{"formula": "non-crystalline In-Ga oxide of metal composition In:Ga = 1:1", "case": "Ga atom (bonded to 5 O; 3.27 Å from the defect) at an O vacancy holding two H (charge 0; as two H on metals; the missing O was bonded to 2 In and 2 Ga; nearest metals Ga at 2.2 Å, Ga at 2.2 Å, In at 2.3 Å, In at 2.8 Å and In at 3.4 Å)", "xc": "HSE06 on r²SCAN geometries", "remark": "such values missed their lab check; a learned potential made the glass", "⁷¹Ga NMR quadrupolar coupling parameter C_Q [MHz]": 8.1}